the reaction HCOOH* → COOH* + H* on Ir(111) was studied in harmonic transition-state theory on r²SCAN+rVV10//rev-vdW-DF2 (remark: the same calculation in rev-vdW-DF2 missed its lab check on barriers), where its log10 of the forward rate constant in s⁻¹ (200 °C) equals 5.9, its log10 of the forward rate constant in s⁻¹ (300 °C) equals 7.0, its log10 of the forward rate constant in s⁻¹ (400 °C) equals 7.7, its log10 of the backward rate constant in s⁻¹ (300 °C, per site at unit coverages) equals -0.7 and its log10 of the reaction probability per collision from the gas (300 °C) equals -1.5.
Within DD-PBE0 + transition-state theory with r²SCAN prefactors, oxygen vacancy (V_O) in amorphous gallium zinc oxide with Ga:Zn = 1:2 (model 5 (156 atoms/cell)) (remark: a learned potential made the glass; not checked against measurements) is found to have an activation energy of the defect's diffusivity (charge +2, 100 to 400 °C) of 1.66 eV and a log10 of the diffusivity's Arrhenius prefactor in cm²/s (charge +2, 100 to 400 °C) of 0.5.
Sb substitution for Si at the (111) TB in MnP-type NiSi (substitutional at a Si site 1.1 Å from the GB plane, one solute per 1.14 nm²) was studied in r2SCAN (remark: not checked against measurements), where its segregation energy from a substitutional site in bulk NiSi (negative if bound) equals -0.19 eV.
Within HSE06, In_Mo defect in a free-standing 2H-MoSe2 monolayer (remark: such sites, shapes and spins missed their lab check) is found to have a distance from the In atom to its nearest neighbour, Se (charge -2) of 2.64 Å and a Bader charge of the In atom (charge -2) of 1.23 e.
An N atom (bonded to 2 C and Zr, and to Ru of the surface; one of 2 alike) of intact adsorbed ZrCp(NMe2)3 on bare RuAl (110) substrate (adsorbed at an areal density of 1.00/nm²) was studied in RPBE ΔSCF on r²SCAN+rVV10 geometries (remark: not checked against measurements), where its core-level N 1s binding-energy shift (relative to N bonded to 2 C and Zr in gaseous ZrCp(NMe2)3, after adding the adsorbate-free surface's work function) equals 0.45 eV.
Hf substituting for Zn (HfZn) in sphalerite zinc selenide (using elemental reference phases for the atomic chemical potentials) was studied in rev-vdW-DF2 with HSE06 band edges (remark: not checked against measurements), where its formation energy with Fermi level in mid gap equals 0.23 eV and its most stable charge with Fermi level in mid gap equals 2 e.
Within r2SCAN, O bound to the N vacancy in TiN (titanium nitride) (space group Fm-3m) (O in 6-fold Ti coordination) (remark: rough, from a coarse k-mesh) is found to have a relaxation volume of 1.3 Å³.
Within LAK on r²SCAN geometries, an O atom (bonded to 3 In; 2.70 Å from the defect) at an O vacancy (charge +2; the missing O was bonded to 2 In and 1 Ga; nearest metals In at 2.5 Å, Ga at 3.0 Å, In at 3.0 Å, Zn at 3.1 Å and In at 3.3 Å) in amorphous InGaZnO4 of low density (5.53 g/cm³) (remark: such values missed their lab check; a learned potential made the glass) is found to have a quadrupole coupling C_Q of ¹⁷O of 5.65 MHz.
N on Se's site in free-standing monolayer 1T-PtSe2 was studied in HSE06, where its most stable charge with Fermi level in mid gap equals 0.00 e, its highest stable charge equals 0.00 e and its lowest stable charge equals -1 e.
Within scalar-relativistic CCSD(T), the isolated neutral Fe–Lu diatomic system (lowest electronic state found, head-on collision, vs. center-of-mass energy) (remark: not checked against measurements) is found to have a distance of closest approach (at 30 eV) of 1.256 Å, a distance of closest approach (at 100 eV) of 1.031 Å and a distance of closest approach (at 300 eV) of 0.832 Å.
the gas-phase reaction GaMe2Br → GaMe2 + Br was studied in ωB97M-V//PBE0-D3(BJ) in PySCF (remark: not checked against measurements), where its bond dissociation enthalpy at 298 K equals 398.8 kJ/mol.
An O atom (bonded to 1 In, 1 Ga and 1 Zn at 1.86 to 2.19 Å) in amorphous mixed oxide of indium, gallium and zinc in the atomic proportions 2:2:1 (quenched sample no. 8, free of defects) was studied in HSE06 on r²SCAN geometries (remark: such values missed their lab check; a learned potential made the glass), where its quadrupole coupling C_Q of ¹⁷O equals 6.12 MHz.
S-doped Cu Σ5 (210)[001] symmetric tilt grain boundary (fcc) (one solute per 0.86 nm² of boundary area) was studied in r2SCAN (remark: this method missed its lab check), where its segregation energy from a substitutional site in bulk Cu (negative if bound) (most stable site) equals -1.16 eV.
Within HSE06-D3//r²SCAN+rVV10, GaEt3 adsorbed on Si(100)-(2×1), with one Cl on each dimer atom (coverage 0.85 per nm², reacted: split into GaC4H10Cl (with Cl from the surface, unbound) and C2H5 (on Si), 1 Ga-C bond opened) (remark: not checked against measurements; other products may be lower) is found to have a reactive adsorption energy from the gas (negative if exothermic) of -1.43 eV.
Within PBE0-D3(BJ)/SMD//B3LYP-D4 with no outer waters, the aqueous conversion of [WO2(C9H6NO)(OH)(H2O)] (distorted octahedral, singlet, ligand bound by 1 phenolic O and 1 ring N) to [WO2(C9H6NO)(OH)] (trigonal bipyramidal, singlet, ligand bound by 1 phenolic O and 1 ring N) (balanced by liquid water; ligand, in any protonation state: 8-hydroxyquinolinate) (remark: not checked against measurements) is found to have a standard Gibbs energy change at 25 °C of 6.5 kJ/mol.
Methoxo(methyl)bis(methylcyclopentadienyl)hafnium adsorbed on a full inhibitor layer of butanethiol (bound by BuSH + OH* → C4H9S* + H2O; 3.3 per nm²), less one molecule per cell, on amorphous HfO2 with 6.7 OH per nm² (1.19 nm² cell) was studied in transition-state theory on rev-vdW-DF2//r²SCAN+rVV10 (remark: not checked against measurements; one patch of a glass that a learned potential made; with estimated vibrations), where its Arrhenius activation energy of molecular desorption (250 °C) equals 0.72 eV, its log10 of the rate constant of molecular desorption in s⁻¹ (150 °C) equals 10.2, its log10 of the rate constant of molecular desorption in s⁻¹ (250 °C) equals 11.8 and its log10 of the rate constant of molecular desorption in s⁻¹ (350 °C) equals 12.9.
A Si atom (in C6H18N3Si; bonded to 3 N, and to 2 Rh of the surface) of reacted SiH(NMe2)3 (split into C6H18N3Si (on Rh) and H (on Rh)) on clean Rh(111) (adsorbed at an areal density of 1.01/nm²) was studied in PBEsol ΔSCF on r²SCAN+rVV10 geometries (remark: not checked against measurements; other products may be lower), where its core-level Si 2p3/2 binding-energy shift (relative to Si bonded to H and 3 N in gaseous SiH(NMe2)3, after adding the adsorbate-free surface's work function) equals -0.06 eV.
A surface Al atom (bonded to 5 O, and to O of the adsorbate; 2.0 Å below the adsorbate-free surface's top heavy atom) beside intact adsorbed hexafluoroacetylacetone (enol) on amorphous Al2O3 surface at a coverage of 7.2 OH per nm² (adsorbed at an areal density of 0.90/nm²) was studied in r²SCAN ΔSCF on r²SCAN+rVV10 geometries (remark: its lab check passed, but had no case like this; one small patch, and a learned potential made the glass; the surface is metastable, as it has a lower form), where its core-level Al 2p3/2 binding-energy shift (relative to the substrate's own line) equals 0.75 eV, its initial-state part of the Al 2p3/2 shift (relative to the substrate's own line) equals 0.68 eV and its final-state (screening) part of the Al 2p3/2 shift (relative to the substrate's own line) equals 0.07 eV.
ZrO2 in the polar orthorhombic Pca2_1 structure with Si replacing 6.25% of the cations, the dopants filling adjacent (001) cation planes of the polar phase in turn (Zr30Si2O64 cell at its equilibrium lattice parameters) was studied in r²SCAN+rVV10, where its mean static permittivity (at fixed strain) equals 26.8, its static permittivity along the long axis a (at fixed strain) equals 20.6, its static permittivity along b (at fixed strain) equals 28.2 and its static permittivity along the polar axis c (at fixed strain) equals 31.8.
Si(nPr)Cl3 adsorbed on dried amorphous SiO2, with strained, exposed Si and 1.4 free OH per nm² (non-dissociative adsorption, θ = 0.69 nm⁻²) was studied in r²SCAN+rVV10 (remark: one small patch, and a learned potential made the glass; the surface is metastable, as it has a lower form; at best metastable, as a reacted form is lower in r2SCAN+rVV10), where its net Bader charge on the adsorbate equals 0.03 e and its vacuum level shift on adsorption equals -0.04 eV.
Within rev-vdW-DF2, GaMe3 adsorbed on bare β-Mo2N(001) (non-dissociative adsorption, θ = 0.69 nm⁻²) (remark: the same calculation in r2SCAN+rVV10 missed its lab check; the surface is metastable, as it has a lower form) is found to have an adsorption energy (negative if bound) of -2.05 eV.
Re substituting for Si (ReSi) in 4H-silicon carbide (space group P63mc) (k configuration on the Si sublattice, M(q = +1) = 2 μ_B, M(q = 0) = 1 μ_B) was studied in r2SCAN (remark: such energies were too low in their lab check), where its vertical emission energy if radiative (electron capture at charge +1) equals 0.68 eV, its vertical photoionization energy (electron release from charge 0) equals 1.20 eV, its vertical emission energy if radiative (hole capture at charge 0) equals 1.40 eV and its vertical photoionization energy (hole release from charge +1) equals 1.92 eV.
Within CCSD(T)//ωB97X-D3(BJ), the gas-phase dissociative electron attachment e⁻ + Al(iPr)Cl2 → Al(iPr)Cl⁻ + Cl (remark: not checked against measurements) is found to have a thermochemical threshold energy at 0 K of 3.44 eV.
Within DD-RSH-CAM, interstitial Co in Cu2O (space group Pn-3m) (remark: this charge state isn't settled) is found to have a distance from the Co atom to its nearest neighbour, O (charge +3) of 1.91 Å and a distance from the Co atom to its nearest neighbour, O (charge +1) of 1.87 Å.
Within PBEsol ΔSCF on r²SCAN+rVV10 geometries, a surface O atom (bonded to 3 Zr; 1.8 Å below the surface's top heavy atom; one of 4 alike) of surface-hydroxylated m-ZrO2(001) (7.5 OH_br/nm²) (remark: its lab check passed, but had no case like this) is found to have a core-level O 1s binding energy (from the vacuum level, calibrated to one measured line) of 535.05 eV and a core-level O 1s binding-energy shift (relative to the substrate's own line) of -0.08 eV.
Within ωB97X-D3(BJ), gaseous MoCl4(NEtMe)⁻ (triplet, anion of: tetrachloro(ethylmethylamido)molybdenum) is found to have a Mo-Cl distance (center to ligand) of 2.379 Å, a Mo-N distance of 1.857 Å, a smallest Cl-Mo-Cl angle of 88 degrees, a largest Cl-Mo-Cl angle of 160 degrees, a smallest Cl-Mo-N angle of 99 degrees and a largest Cl-Mo-N angle of 101 degrees.
An O atom (neighbours Ga at 1.90 Å (which has 5 O), Ga at 1.92 Å (4 O), Zn at 2.11 Å (4 O), Zn at 2.22 Å (5 O); H at 2.15 Å; 2.15 Å from the defect) at interstitial H (charge 0; as H on metal; nearest metals Zn at 1.7 Å, Ga at 2.0 Å, In at 2.9 Å, In at 3.0 Å and Ga at 3.2 Å) in amorphous In-Ga-Zn oxide (In:Ga:Zn = 2:1:2) was studied in r2SCAN (remark: a learned potential made the glass; the structure isn't a minimum in HSE06; this form is never the stable one in HSE06), where its isotropic ¹⁷O hyperfine coupling equals -33.1 MHz, its principal ¹⁷O hyperfine value (smallest in size) equals -9.4 MHz, its principal ¹⁷O hyperfine value (middle in size) equals -10.0 MHz and its principal ¹⁷O hyperfine value (largest in size) equals -79.8 MHz.
An O atom (bonded to 1 C at 1.20 Å; bonded to the added C; 1.8 Å into the amorphous SiO2 from the interface) at interstitial C (charge 0; 0.8 Å into the amorphous SiO2 from the interface) in a stack of 4H-SiC(11-20) with an overlayer of SiO2 was studied in PBEsol ΔSCF on HSE06 geometries (remark: atoms' shifts narrowly missed their lab check; one small model of the interface; atoms move off their sites), where its core-level O 1s binding-energy shift (relative to the mean line inside the amorphous SiO2 without the defect) equals -1.69 eV, its initial-state part of the O 1s shift (relative to the mean line inside the amorphous SiO2 without the defect) equals -0.31 eV and its final-state (screening) part of the O 1s shift (relative to the mean line inside the amorphous SiO2 without the defect) equals -1.38 eV.
the reaction 5 Al(N(CH3)2)3(g) + Ti(N(CH3)2)2Cl2(g) → Al3Ti(s) + 2 AlCl(g) + 17 CH3NCH2(g) + 17/2 H2(g) was studied in rev-vdW-DF2 (remark: this method missed its lab check, putting depositions too far uphill), where its electronic reaction energy equals 27.08 eV, its reaction free energy with each gas at 1 bar (200 °C) equals 8.69 eV, its reaction free energy with each gas at 1 bar (300 °C) equals 5.51 eV and its reaction free energy with each gas at 1 bar (400 °C) equals 2.30 eV.
Within LAK on r²SCAN geometries, InAs (F-43m) with Se on 3.7% of the As sites (6.6×10²⁰ cm⁻³) (periodic array of neutral dopants, at the undoped r2SCAN+rVV10 lattice, no spin-orbit coupling) (remark: not checked against measurements) is found to have a Fermi level above the conduction band edge (undoped host with as many electrons in rigid bands) of 1.214 eV and a density of states at the Fermi level (undoped host with as many electrons in rigid bands) of 3.6e+21 per eV per cm³.
F substituting for O adjacent to B substituting for Si (FO–BSi) in zircon-type hafnium silicate (charge 0, Cs symmetry, local vibrational mode: the 2nd highest of 3) was studied in r2SCAN (remark: may lie within the host's longitudinal optical band), where its share of the mode's kinetic energy (on the defect's B) equals 0.48, its share of the mode's kinetic energy (on an O 1.40 Å from the defect's B, the higher in share of 2 such) equals 0.11, its share of the mode's kinetic energy (on an O 1.40 Å from the defect's B, the lower in share of 2 such) equals 0.11 and its angle of the motion from the c axis (for the defect's B) equals 90 degrees.
atomic N adsorbed on W(110), with half a layer of O in threefold hollows (2×1) (areal density of adsorbates: 0.88 nm⁻²) was studied in r²SCAN+rVV10 (remark: a bond of the surface opens), where its net Bader charge on the adsorbate equals -1.30 e, its work function change on adsorption equals 0.21 eV and its magnitude of the adsorbate's Hirshfeld spin moment equals 0.00 μB.